[PBEsol on HSE06 geometries] Si4O5N2/Si(001), O vacancy with added F (charge 0; spin moment 1 μB; 2.1 Å into the amorphous Si4O5N2 from the interface; nearest its centre are Si at 0.5 Å, O at 1.4 Å and O at 1.5 Å) in a stack (remark: atoms' shifts narrowly missed their lab check; one small model of the interface): initial-state Si 2p binding-energy shift caused by the defect (one atom 0.5 Å from the defect's centre) = 0.16 eV, initial-state O 1s binding-energy shift caused by the defect (one atom 1.4 Å from the defect's centre) = 0.16 eV, initial-state O 1s binding-energy shift caused by the defect (one atom 1.5 Å from the defect's centre) = 0.21 eV, initial-state N 1s binding-energy shift caused by the defect (one atom 2.0 Å from the defect's centre) = -0.01 eV, initial-state Si 2p binding-energy shift caused by the defect (one atom 3.0 Å from the defect's centre) = 0.07 eV, initial-state Si 2p binding-energy shift caused by the defect (one atom 3.1 Å from the defect's centre) = 0.08 eV
[PBEsol on HSE06 geometries] SiO2 on Si(110), O vacancy (charge 0; 3.4 Å into the amorphous SiO2 from the interface; nearest its centre are Si at 1.4 Å, Si at 1.4 Å and O at 2.4 Å) in a stack (remark: atoms' shifts narrowly missed their lab check; one small model of the interface): initial-state Si 2p binding-energy shift caused by the defect (one atom 4.1 Å from the defect's centre) = -0.02 eV
[PBEsol on HSE06 geometries] bilayer of a-Al2O3 on top of a-SiO2, O vacancy (charge +2; 4.8 Å into the amorphous SiO2 from the interface; nearest its centre are O at 2.5 Å, O at 2.6 Å and Si at 2.6 Å) in a stack (remark: atoms' shifts narrowly missed their lab check; one small model of the interface; atoms move off their sites): initial-state Si 2p binding-energy shift caused by the defect (one atom 3.1 Å from the defect's centre) = 0.98 eV, initial-state O 1s binding-energy shift caused by the defect (one atom 3.2 Å from the defect's centre) = 1.06 eV, initial-state O 1s binding-energy shift caused by the defect (one atom 3.6 Å from the defect's centre) = 1.18 eV, initial-state O 1s binding-energy shift caused by the defect (one atom 3.7 Å from the defect's centre) = 0.90 eV, initial-state Si 2p binding-energy shift caused by the defect (one atom 3.8 Å from the defect's centre) = 0.85 eV, initial-state Si 2p binding-energy shift caused by the defect (one atom 3.9 Å from the defect's centre, the 3rd highest in value of 3 sorts there) = 0.90 eV
[PBEsol on HSE06 geometries] HfO2 on Si(001), Si dangling bond (backed by three Si) with added OH (charge 0; 0.5 Å into the amorphous HfO2 from the interface; nearest its centre are O at 0.5 Å, H at 1.0 Å and Si at 1.3 Å) in a stack (remark: atoms' shifts narrowly missed their lab check; one small model of the interface): initial-state Si 2p binding-energy shift caused by the defect (one atom 1.3 Å from the defect's centre) = 0.41 eV, initial-state O 1s binding-energy shift caused by the defect (one atom 2.5 Å from the defect's centre) = 0.21 eV, initial-state Si 2p binding-energy shift caused by the defect (one atom 2.9 Å from the defect's centre) = -0.12 eV, initial-state Si 2p binding-energy shift caused by the defect (one atom 3.0 Å from the defect's centre) = -0.08 eV, initial-state Si 2p binding-energy shift caused by the defect (one atom 3.1 Å from the defect's centre) = -0.15 eV, initial-state Hf 4f binding-energy shift caused by the defect (one atom 3.2 Å from the defect's centre) = 0.19 eV
[PBEsol on HSE06 geometries] Si3N4/GaN (polar faces), Si dangling bond (backed by three N) with added OH (charge 0; 1.4 Å into the amorphous Si3N4 from the interface at the N face (000-1) of GaN; nearest its centre are O at 0.5 Å, H at 1.0 Å and Si at 1.3 Å) in a stack (remark: atoms' shifts narrowly missed their lab check; one small model of the interface): initial-state Si 2p binding-energy shift caused by the defect (one atom 1.3 Å from the defect's centre) = 0.33 eV, initial-state N 1s binding-energy shift caused by the defect (one atom 2.4 Å from the defect's centre) = -0.01 eV, initial-state N 1s binding-energy shift caused by the defect (one atom 2.5 Å from the defect's centre, the lower in value of 2 sorts there) = -0.07 eV, initial-state N 1s binding-energy shift caused by the defect (one atom 2.5 Å from the defect's centre, the higher in value of 2 sorts there) = 0.03 eV, initial-state N 1s binding-energy shift caused by the defect (one atom 2.6 Å from the defect's centre) = 0.03 eV, initial-state N 1s binding-energy shift caused by the defect (one atom 3.0 Å from the defect's centre) = 0.07 eV
[PBEsol on HSE06 geometries] SiO2 on strained Si0.75Ge0.25(001) lattice-matched in plane to Si, Ge vacancy (charge -1; spin moment 1 μB; 6.3 Å into the Si0.75Ge0.25 from the interface; nearest its centre are Si at 1.7 Å, Si at 2.0 Å and Ge at 2.0 Å) in a stack (remark: atoms' shifts narrowly missed their lab check; one small model of the interface; the alloy is an ordered stand-in): initial-state Si 2p binding-energy shift caused by the defect (one atom 1.7 Å from the defect's centre) = 0.53 eV, initial-state Si 2p binding-energy shift caused by the defect (one atom 2.0 Å from the defect's centre) = -0.25 eV, initial-state Ge 2p binding-energy shift caused by the defect (one atom 2.0 Å from the defect's centre) = -0.59 eV, initial-state Si 2p binding-energy shift caused by the defect (one atom 2.4 Å from the defect's centre) = -0.35 eV, initial-state Si 2p binding-energy shift caused by the defect (one atom 3.5 Å from the defect's centre, the lower in value of 2 sorts there) = -0.23 eV, initial-state Si 2p binding-energy shift caused by the defect (one atom 3.5 Å from the defect's centre, the higher in value of 2 sorts there) = -0.17 eV
[PBEsol on HSE06 geometries] SiO2-covered 4H-SiC(11-20), Si vacancy (charge +2; 3.8 Å into the 4H-SiC from the interface; nearest its centre are C at 0.5 Å, C at 1.6 Å and C at 1.6 Å) in a stack (remark: atoms' shifts narrowly missed their lab check; one small model of the interface; atoms move off their sites): initial-state Si 2p binding-energy shift caused by the defect (one atom 3.0 Å from the defect's centre, the higher in value of 2 sorts there) = 0.91 eV, initial-state Si 2p binding-energy shift caused by the defect (mean over 2 atoms 3.1 Å from the defect's centre, the lower in value of 2 sorts there) = 0.98 eV, initial-state Si 2p binding-energy shift caused by the defect (mean over 2 atoms 3.1 Å from the defect's centre, the higher in value of 2 sorts there) = 1.26 eV, initial-state C 1s binding-energy shift caused by the defect (one atom 3.1 Å from the defect's centre) = 0.93 eV, initial-state Si 2p binding-energy shift caused by the defect (one atom 3.2 Å from the defect's centre, the lower in value of 2 sorts there) = 0.91 eV, initial-state Si 2p binding-energy shift caused by the defect (one atom 3.2 Å from the defect's centre, the higher in value of 2 sorts there) = 1.22 eV